compound; symmetry; case; theory; remark; binding energy (positive for attraction) [eV]
Cu; Fm-3m; N-P pair (interstitial N and P on Cu's site), 108-site supercell, 1.67 Å apart, sharing no host neighbours, N beside 4 Cu; PBEsol on rescaled r2SCAN geometries; not checked against measurements; 0.448
NiSi; Pnma; Pt-Pt pair (Pt on Ni's site), MnP type structure, 96-site supercell, 2.74 Å apart, on lattice sites 2.65 Å apart, sharing 3 host neighbours; PBEsol on rescaled r2SCAN geometries; not checked against measurements; -0.031